When Cl solute at the Σ9 (221)[1-10] STGB in fcc Rh (on Rh sites, solute coverage 1.15 atoms/nm²) is calculated with PBEsol + Landauer transport (remark: the same calculation in r2SCAN missed its lab check on pure metals' clean boundaries; may not be converged), the specific resistance added to the clean boundary's is 0.034 fΩ m², the specific resistance is 0.442 fΩ m², the mean electron reflection probability is 49.8 % and the Landauer conductance per area is 1.128 ×10¹⁵ S/m².